DFT results

formula  system  theory  remark  result
Langmuir-Hinshelwood step O* + C5H5* → OH* + cyclo[CCHCHCHCH]* on the (100) facet of Ir  -  harmonic transition-state theory on RPBE//rev-vdW-DF2  -  log10 of the forward rate constant in s⁻¹ (200 °C, per site at unit coverages) 0.9; log10 of the forward rate constant in s⁻¹ (300 °C, per site at unit coverages) 2.9; log10 of the forward rate constant in s⁻¹ (400 °C, per site at unit coverages) 4.3; log10 of the backward rate constant in s⁻¹ (300 °C, per site at unit coverages) 7.6
reaction Rh(C2H4)2(Cp)* → Rh(C2H4)2* + (Cp)* on Rh(211) precovered with 7.9 NH per nm²  periodic surface cell of 1.78 square nanometres  harmonic transition-state theory on RPBE//rev-vdW-DF2  may be too fast, as any rise to the separated fragments isn't counted; the reactant is unbound in this method, so this means little  log10 of the forward rate constant in s⁻¹ (200 °C) -19.6; log10 of the forward rate constant in s⁻¹ (300 °C) -14.4; log10 of the forward rate constant in s⁻¹ (400 °C) -10.7
HI* → H* + I* on N(CH3)2-precovered Mo(110) (4.5 N(CH3)2/nm²)  periodic surface cell of 1.12 square nanometres  harmonic transition-state theory on rev-vdW-DF2  this method missed its lab check on clean surfaces' barriers; the layer rearranges into a higher form than its reference, and a lower one may exist; the saddle is mainly another motion than the bond's breaking  log10 of the forward rate constant in s⁻¹ (200 °C) 10.0; log10 of the forward rate constant in s⁻¹ (300 °C) 10.5; log10 of the forward rate constant in s⁻¹ (400 °C) 10.9; log10 of the backward rate constant in s⁻¹ (300 °C, per site at unit coverages) -9.2